First-principles data

Task: estimate the DFT-LDA result for W2N [No. 59].
Answer: density of states N(E) averaged over approximately EF ± 0.4 eV 0.345 states/eV per atom

Task: estimate the r2SCAN+rVV10 result for RbKIn2PbSn [Imm2] (remark: doubtful).
Answer: density of states N(E) averaged over approximately EF ± 0.4 eV 0.218 states/eV per atom

Task: estimate the HSE06 hybrid DFT result for Sn6Cu3NiCo2 [No. 148] (at 16 GPa).
Answer: density of states N(E) averaged over approximately EF ± 0.4 eV 0.348 states/eV per atom

Q: What does PBEsol+SOC give for CuTi [No. 47] (on the lattice of TiIr)?
A: The density of states N(E) averaged over approximately EF ± 0.4 eV is 1.234 states/eV per atom, the maximum spin magnetic moment on a single atom is 0.616 μB and the largest single-atom μ_orb (magnitude) is 0.008 μB.

Task: estimate the HSE06 hybrid DFT result for Ga2InZn3Pd3Rh3 [No. 35] (at 8 GPa).
Answer: density of states N(E) averaged over approximately EF ± 0.4 eV 0.242 states/eV per atom

Task: estimate the r2SCAN meta-GGA result for VCu2S4 [No. 111].
Answer: density of states N(E) averaged over approximately EF ± 0.4 eV 0.624 states/eV per atom

Task: estimate the HSE06 hybrid DFT result for InY2P [No. 12].
Answer: density of states N(E) averaged over approximately EF ± 0.4 eV 0.391 states/eV per atom

Q: What does r2SCAN+D3(BJ) give for NbTeSe4 [No. 15]?
A: The density of states N(E) averaged over approximately EF ± 0.4 eV is 0.483 states/eV per atom and the highest zone-center phonon frequency of the computed cell is 266.2 cm-1.

Task: estimate the SG4 result for ZrTa2 [No. 12].
Answer: density of states N(E) averaged over approximately EF ± 0.4 eV 1.324 states/eV per atom

Task: estimate the HSE06 hybrid DFT result for PbSn5Te6 [No. 162].
Answer: density of states N(E) averaged over approximately EF ± 0.4 eV 0.138 states/eV per atom, arithmetic mean of the Voigt and Reuss shear moduli 21.00 GPa, E_VRH 53.73 GPa, highest zone-center phonon frequency of the computed cell 131.3 cm-1, mixing enthalpy with respect to P63/mmc PbTe and P63/mmc SnTe 1.809 meV/atom and Poisson's ratio νH in the Hill approximation 0.280

Q: What does HSE06 hybrid DFT give for AlB2-type VB2 [No. 191]?
A: The density of states N(E) averaged over approximately EF ± 0.4 eV is 0.295 states/eV per atom.

Q: What does MS0 give for Co4Ru2ScZrC2 [No. 139]?
A: The density of states N(E) averaged over approximately EF ± 0.4 eV is 0.356 states/eV per atom, the spin polarisation in the vicinity of the Fermi level is 41.88 % and the maximum spin magnetic moment on a single atom is 1.041 μB.

Task: estimate the DFT (PBEsol) result for Pt2W5Mo [No. 12].
Answer: density of states N(E) averaged over approximately EF ± 0.4 eV 0.756 states/eV per atom, arithmetic mean of the Voigt and Reuss shear moduli 116.3 GPa, E_VRH 309.6 GPa, highest zone-center phonon frequency of the computed cell 237.3 cm-1, mixing enthalpy with respect to P2/m Mo3Pt and P2/m W3Pt 3.351 meV/atom and Poisson's ratio νH in the Hill approximation 0.331

Q: What does HSE06 hybrid DFT give for ZnPtHf [No. 11]?
A: The density of states N(E) averaged over approximately EF ± 0.4 eV is 0.298 states/eV per atom.

Q: What does HSE06 hybrid DFT give for Sn3Ge2Pb7 [No. 8]?
A: The density of states N(E) averaged over approximately EF ± 0.4 eV is 0.178 states/eV per atom.

Q: What does r2SCAN+rVV10 give for Cu2Sr3BaO4Se2 [No. 107]?
A: The density of states N(E) averaged over approximately EF ± 0.4 eV is 0.261 states/eV per atom and the mixing enthalpy with respect to P4/mmm Ba2CuO2Se and P4/mmm Sr2CuO2Se is 6.020 meV/atom.

Task: estimate the HSE06 hybrid DFT result for PdNiCo4Sc6 [No. 139].
Answer: density of states N(E) averaged over approximately EF ± 0.4 eV 0.352 states/eV per atom, spin polarisation in the vicinity of the Fermi level 31.67 %, maximum spin magnetic moment on a single atom 1.522 μB and mixing enthalpy with respect to P4/mmm Sc3Co2Pd and P4/mmm Sc3Co2Ni 7.972 meV/atom

Task: estimate the r2SCAN+rVV10 result for PbCuSeTe [No. 26] (on the lattice of SnPbSeTe).
Answer: density of states N(E) averaged over approximately EF ± 0.4 eV 0.728 states/eV per atom and highest zone-center phonon frequency of the computed cell 221.4 cm-1

Task: estimate the SCAN+rVV10 result for SnZrSe4 [No. 10].
Answer: density of states N(E) averaged over approximately EF ± 0.4 eV 0.245 states/eV per atom and mixing enthalpy with respect to R-3m SnSe2 and R-3m ZrSe2 57.77 meV/atom

Task: estimate the SCAN+rVV10 result for Sb2Ga2Al3As7 [No. 160].
Answer: density of states N(E) averaged over approximately EF ± 0.4 eV 0.317 states/eV per atom

Q: What does r2SCAN+D4 give for half-Heusler CuMgSb [No. 216]?
A: The density of states N(E) averaged over approximately EF ± 0.4 eV is 0.097 states/eV per atom.

Q: What does HSE06 hybrid DFT give for IrPtRh2 [P2/m]?
A: The density of states N(E) averaged over approximately EF ± 0.4 eV is 1.038 states/eV per atom, the highest zone-center phonon frequency of the computed cell is 238.8 cm-1 and the mixing enthalpy with respect to R-3m IrRh and R-3m PtRh is 33.44 meV/atom.

Q: What does DFT (PBEsol) give for W2ZnO4 [Fd-3m] (-2.25% biaxial strain in the (111) plane)?
A: The density of states N(E) averaged over approximately EF ± 0.4 eV is 0.408 states/eV per atom, the energy difference ΔE with respect to the unstrained lattice is 3.538 meV/atom and the direction-averaged in-plane stress σip (positive for tension) is -2.077 GPa.

Q: What does DFT (PBEsol) give for RuAl [No. 11] (on the lattice of AlCu) (remark: doubtful: a control may not isolate what it is meant to, or may not be quite as described)?
A: The density of states N(E) averaged over approximately EF ± 0.4 eV is 0.753 states/eV per atom, the Drude plasma energy ħω_p averaged over directions is 4.994 eV and the ρ × λ (directional average) is 8.565 10⁻¹⁶ Ω m².